Computed values

Calculations on the (100) surface of orthorhombic Mg6SiSnGe in Imm2, No. 44 (9.2 Å film) with GGA-PBE yield a surface energy per unit area of 0.66 J m⁻².
Calculations on the (110) surface of W2MoSi6 in Fmmm (5.9 Å film) with MACE-MPA-0 (machine-learned potential) yield a surface energy per unit area of 2.34 J m⁻².
With r2SCAN+D4, we obtain for the (001) surface of pyrite-type MgF2 (10.0 Å film) (remark: doubtful: it includes the strain energy of another functional's geometry) a surface energy per unit area of 1.05 J m⁻².
Calculations on the (11-20) surface of AgCuAl2 in R3m (5.8 Å film) with EAM (force field) yield a surface energy per unit area of 1.21 J m⁻².
Calculations on the (001) surface of rock-salt ZrN in Fm-3m (11.5 Å film) with vdW-DF (remark: doubtful: it includes the strain energy of another functional's geometry) yield a surface energy per unit area of 1.44 J m⁻².
Calculations on the (010) surface of orthorhombic ordered W0.5Mo0.5 in Cmmm, No. 65 (4.5 Å film) with r²SCAN yield a surface energy per unit area of 3.16 J m⁻².
Calculations on the (110) surface of B2 RuAl in Pm-3m, No. 221 (12.6 Å film) with WC (remark: doubtful: it includes the strain energy of another functional's geometry) yield a surface energy per unit area of 2.54 J m⁻².
With r²SCAN, we obtain for the (100) surface of VNbO4 in I-4m2 (3.9 Å film) (remark: doubtful: it includes the strain energy of another functional's geometry) a surface energy per unit area of 0.67 J m⁻².
Calculations on the (11-20) surface of hexagonal CuBi intermetallic in P6_3/mmc, No. 194 (8.7 Å film) with PET-OMAD-S (machine-learned potential) yield a surface energy per unit area of 0.69 J m⁻².
With PET-OMat-S (machine-learned potential), we obtain for the (10-10) surface of MnNbP2 in P-3m1 (8.5 Å film) a surface energy per unit area of 1.38 J m⁻².
With GGA-PBEsol, we obtain for the (010) surface of orthorhombic AuIn2Sn2 intermetallic in Fmm2, No. 42 (4.9 Å film) a surface energy per unit area of 0.50 J m⁻².
With r²SCAN, we obtain for the (11-20) surface of Zr2CSn MAX phase (6.8 Å film) (remark: doubtful: it includes the strain energy of another functional's geometry) a surface energy per unit area of 1.99 J m⁻².
In experiments on Au (Fm-3m), the mean surface energy is 1.35 J/m². With PET-OMat-S (machine-learned potential), we obtain for the (111) surface of bcc Au (13.1 Å film) a surface energy per unit area of 0.91 J m⁻².
With SevenNet-0 (machine-learned potential), we obtain for the (100) surface of monoclinic Hf2Zr4C3N3 in C2/m, No. 12 (9.8 Å film) a surface energy per unit area of 2.63 J m⁻².
Calculations on the (110) surface of CrTaO4 in I41md (9.3 Å film) with GGA-PBEsol yield a surface energy per unit area of 1.33 J m⁻².
Calculations on the (11-20) surface of rhombohedral ordered Ga0.8Al0.2Sb in R3m, No. 160 (8.7 Å film) with GGA-PBEsol yield a surface energy per unit area of 0.56 J m⁻².
Calculations on the (110) surface of B2 CoAl (8.0 Å film) with vdW-DF-cx (remark: doubtful: it includes the strain energy of another functional's geometry) yield a surface energy per unit area of 2.59 J m⁻².
With GGA-PBE, we obtain for the (100) surface of D022 NbGa3 (5.7 Å film) (remark: doubtful: it includes the strain energy of another functional's geometry) a surface energy per unit area of 1.55 J m⁻².
With GGA-PBE, we obtain for the (0001) surface of geikielite (MgTiO3) in R-3, No. 148 (4.7 Å film) a surface energy per unit area of 1.71 J m⁻².
Calculations on the (100) surface of orthorhombic InAl2PAs2 in Imm2, No. 44 (6.1 Å film) with GGA-PBE yield a surface energy per unit area of 0.70 J m⁻².
Calculations on the (100) surface of TiSi in Cmmm (7.2 Å film) with GGA-PBE yield a surface energy per unit area of 1.60 J m⁻².
Calculations on the (100) surface of B19 TiPd in Pmma (11.5 Å film) with GGA-PBE yield a surface energy per unit area of 1.73 J m⁻².
With r²SCAN, we obtain for the (100) surface of rammelsbergite (NiAs2) in Pnnm (4.7 Å film) (remark: doubtful: it includes the strain energy of another functional's geometry) a surface energy per unit area of 1.46 J m⁻².
With GGA-PBE, we obtain for the (110) surface of zinc-blende CuCl (5.6 Å film) (remark: doubtful: it includes the strain energy of another functional's geometry) a surface energy per unit area of -0.09 J m⁻².
Calculations on the (0001) surface of delta-Al3Ni2 (14.7 Å film) with PBE+D2 (remark: doubtful: it includes the strain energy of another functional's geometry) yield a surface energy per unit area of 2.12 J m⁻².
Calculations on the (010) surface of C54 TiGe2 in Fddd, No. 70 (4.3 Å film) with GGA-PBEsol yield a surface energy per unit area of 1.66 J m⁻².
With GGA-PBE, we obtain for the (100) surface of Sc3Al2N5 in C2/m (13.3 Å film) (remark: doubtful: it includes the strain energy of another functional's geometry) a surface energy per unit area of 3.27 J m⁻².
Calculations on the (100) surface of orthorhombic ordered PtGe0.5Si0.5 in Pmn2_1, No. 31 (3.6 Å film) with PET-OMAD-S (machine-learned potential) yield a surface energy per unit area of 1.16 J m⁻².
Calculations on the (11-20) surface of rhombohedral ordered Zr0.5Ti0.5N in R-3m, No. 166 (9.3 Å film) with PET-MAD-S 1.6 (machine-learned potential) yield a surface energy per unit area of 2.87 J m⁻².
Calculations on the (10-10) surface of Al2Cu in P-3m1 (5.0 Å film) with GGA-PBE yield a surface energy per unit area of 1.01 J m⁻².
With r²SCAN, we obtain for the (100) surface of tetragonal titanium vanadium oxide TiVO4 in P-42_1m, No. 113 (4.6 Å film) (remark: doubtful: it includes the strain energy of another functional's geometry) a surface energy per unit area of 0.92 J m⁻².
Calculations on the (10-10) surface of zinc oxide ZnO (11.4 Å film) with DFT-LDA yield a surface energy per unit area of 1.42 J m⁻².